Computed values

## Bi2AuSe2 [P2_1/m]
r2SCAN+rVV10 results
elastic constant (C44): 10.9 GPa
elastic constant (C55): 10.2 GPa
elastic constant (C66): 8.8 GPa
elastic constant (C15): 3.5 GPa
elastic constant (C25): 3.1 GPa
elastic constant (C35): 2.6 GPa

## Bi2FeO(SeO3)2Cl3 [P2_1/m]
r2SCAN+U+rVV10 results
elastic constant (C44): 24.6 GPa
elastic constant (C55): 26.9 GPa
elastic constant (C66): 21.8 GPa
elastic constant (C15): -7.5 GPa
elastic constant (C25): -2.3 GPa
elastic constant (C35): -5.2 GPa

## TiTaNb2Mo [P2_1/m]
DFT-r2SCAN results
elastic constant (C11): 274 GPa
elastic constant (C12): 139 GPa
elastic constant (C13): 139 GPa
elastic constant (C22): 270 GPa
elastic constant (C23): 151 GPa
elastic constant (C33): 255 GPa

## RhPdBi [P4/nmm]
DFT-r2SCAN results
remark: elastically unstable
elastic constant (C11): 165 GPa
elastic constant (C12): 96.0 GPa
elastic constant (C13): 102 GPa
elastic constant (C33): 212 GPa
elastic constant (C44): -19.1 GPa
elastic constant (C66): 57.1 GPa

## Cs2Bi2US6 [C2/m]
r2SCAN+rVV10 results
elastic constant (C44): 14.9 GPa
elastic constant (C55): 13.6 GPa
elastic constant (C66): 21.7 GPa
elastic constant (C15): -7.6 GPa
elastic constant (C25): 8.0 GPa
elastic constant (C35): -0.4 GPa

## AgSn2SbTe4 [P2/m]
r2SCAN+rVV10 results
elastic constant (C44): 30.7 GPa
elastic constant (C55): 32.3 GPa
elastic constant (C66): 24.5 GPa
elastic constant (C15): -15.9 GPa
elastic constant (C25): 13.9 GPa
elastic constant (C35): -2.8 GPa

## BaAl4Te7 [Pc]
r2SCAN+rVV10 results
elastic constant (C44): 6.6 GPa
elastic constant (C55): 16.2 GPa
elastic constant (C66): 13.0 GPa
elastic constant (C15): 0.2 GPa
elastic constant (C25): 0.6 GPa
elastic constant (C35): 0.2 GPa

## NiC8H12S4 [P-1]
r2SCAN+rVV10 results
elastic constant (C24): -12.2 GPa
elastic constant (C25): -4.5 GPa
elastic constant (C26): 6.6 GPa
elastic constant (C34): -0.3 GPa
elastic constant (C35): 0.1 GPa
elastic constant (C36): 0.2 GPa

## Bi4V2O11 [Cm]
DFT-r2SCAN results
elastic constant (C44): 21.3 GPa
elastic constant (C55): 41.2 GPa
elastic constant (C66): 47.1 GPa
elastic constant (C15): 13.1 GPa
elastic constant (C25): 3.6 GPa
elastic constant (C35): 24.5 GPa

## Mg2IrSn2 [C2/m]
DFT-r2SCAN results
remark: elastically unstable
elastic constant (C46): -1.7 GPa

## Pd4PtAu [P4/mmm]
DFT-r2SCAN results
elastic constant (C11): 282 GPa
elastic constant (C12): 124 GPa
elastic constant (C13): 169 GPa
elastic constant (C33): 226 GPa
elastic constant (C44): 73.6 GPa
elastic constant (C66): 35.5 GPa

## C9H17NO4 [P21]
r2SCAN+rVV10 results
elastic constant (C11): 19.8 GPa
elastic constant (C12): 7.1 GPa
elastic constant (C13): 11.1 GPa
elastic constant (C22): 24.6 GPa
elastic constant (C23): 12.1 GPa
elastic constant (C33): 19.3 GPa